Simulation summary

* As2O5 (P41212), As vacancy, site 4a at 0.1 0.1 0, in equilibrium with the phases into which the crystal would decompose: r²SCAN with HSE06 band edges defect formation energy at the valence band maximum (q = -3) 16.39 eV, defect formation energy at the valence band maximum (q = -5) 23.46 eV